Computed values

1. LiYF4 [I41/a], temperature: 100: Boltzmann equation in the hybrid HSE06 mean phonon thermal conductivity at 100 K from Boltzmann transport with the HSE06 hybrid functional 28.23 W/m-K, smallest principal value of the HSE06 BTE lattice thermal conductivity tensor at 100 K 26.23 W/m-K, ratio of maximum to minimum directional lattice thermal conductivity at 100 K from the Boltzmann transport equation with HSE06 1.23, average phonon broadening relative to mode frequency at 100 K from the BTE with the HSE06 hybrid functional 0.40 %, κ_C/(κ_P + κ_C) at 100 K (phonon BTE, HSE06) 0.00 %